Crystal, Symmetry, System, Functional, Remark, Result
Au4AgIn, C2/m, -, PET-OMat-S (machine-learned potential), -, bulk elastic modulus 108 GPa
Y2Se2S, P-1, -, r²SCAN+D3(BJ), doubtful: it includes the strain energy of another functional's geometry, formation energy per atom -2.31 eV per atom
1T-TiS2, P-3m1, shear strain of +2.25% between the [11-20] and [1-100] directions, vdW-DF-cx, without LO-TO splitting, top zone-centre optical mode 374 cm⁻¹
CsKCd2SPo2, Cm, "ε_biax = +3.6% in the (001) plane, all other strains zero", r²SCAN+rVV10, -, strain energy 12.64 meV atom⁻¹; mean in-plane stress σ∥ (positive = tensile) 1.414 GPa
Sn3S2BrCl, Cm, on the lattice of Pb3S2BrCl, r2SCAN, -, softest optical mode frequency at q = 0 (negative if unstable) 28.16 cm⁻¹
Y4Hf3ZrBi4 intermetallic, C2/m, -, optB88-vdW, doubtful: it includes the strain energy of another functional's geometry, formation energy per atom -0.47 eV per atom
CuIn3Sb2Te2, P-4m2, -2% uniaxial strain along [100], HSE06, -, calculated energy gap 0.49 eV
Sr2Mn2OTe2F2, I4/mmm, -1% uniaxial strain along [110], r²SCAN+rVV10, -, volume per atom 19.8 Å³ per atom
Mg4SSe2Te, P-4m2, -, r2SCAN, -, calculated energy gap 2.58 eV
MgHf3C, Pm-3m, -, PET-MAD-S 1.6 (machine-learned potential), -, polycrystalline longitudinal sound velocity 4.780 km s⁻¹; polycrystalline shear wave velocity 2.876 km s⁻¹; θD from the mean sound velocity 358.0 K
Mg3Ga2O6, R3m, "-2.4% biaxial strain in the (0001) plane, other dimensions held", evGW0@r²SCAN, -, calculated energy gap 5.37 eV
Cu2HgSnTeSe3, Cm, -, AM05, doubtful: it includes the strain energy of another functional's geometry, formation energy per atom -0.22 eV per atom
ZnCd3Te4 (zinc cadmium telluride), R3m, -, rev-vdW-DF2, -, formation energy per atom -0.49 eV per atom
NaGaAs (sodium gallium arsenide), C2/m, (001) in-plane biaxial strain of -3%, LDA, without LO-TO splitting, top zone-centre optical mode 288 cm⁻¹
Ti2SSe2Te, P3m1, -, r2SCAN, -, DOS near EF (about ±0.2 eV) 0.322 states/eV per atom
CuCN, R3m, -, HSE06+D3, -, volume per atom 18.4 Å³ per atom
YIn4GaN6 (yttrium indium gallium nitride), C2/m, -, PBEsol, -, formation energy per atom -0.18 eV per atom
ZrAuZn4 intermetallic, P6/mmm, (11-20) in-plane biaxial strain of +0.8%, r2SCAN, -, lattice constant a 4.314 Å; c lattice constant 6.049 Å; density 9.430 g/cm^3; ⟨dNN⟩ 2.617 Å; minimum first-shell distance around Zr 2.916 Å; d_max from Zr to its first coordination shell 3.024 Å
BiSc3S2Te4, R3m, -, HSE06+D3(BJ), -, calculated energy gap 1.11 eV
Zn2C (zinc carbide), P6_3/mmc, -, PBEsol, -, "Drude plasma energy ħω_p averaged over directions 5.931 eV; intraband plasma frequency ωp (E ∥ ab) 5.811 eV; ħω_p,c 6.165 eV; (ρλ)_avg over directions 10.43 10⁻¹⁶ Ω m²; ab-plane ρ × λ 10.50 10⁻¹⁶ Ω m²; c-axis resistivity–mean free path product 10.28 10⁻¹⁶ Ω m²"
MgZn2PBr3, Pm, -, PBEsol, -, static dielectric constant κ 8.1
Hg2Zn6S5Se3, P3m1, -, PBEsol, -, formation energy per atom -0.60 eV per atom
Cs2LiIrBr6 (cesium lithium iridium bromide), P-3m1, -, PBEsol, -, VRH shear modulus G 5.54 GPa; Young's modulus (Voigt–Reuss–Hill average) 14.27 GPa; elastic stiffness coefficient c11 25.98 GPa; elastic stiffness coefficient c12 7.93 GPa; elastic stiffness coefficient c13 2.80 GPa
ScAgAlSn intermetallic, Pmmm, fixed ScAgGaSn cell, PBEsol, -, DOS near EF (about ±0.2 eV) 0.344 states/eV per atom; average electron speed at the Fermi level 7.195 10⁵ m/s; Drude plasma energy ħω_p averaged over directions 5.300 eV; (ρλ)_avg over directions 14.05 10⁻¹⁶ Ω m²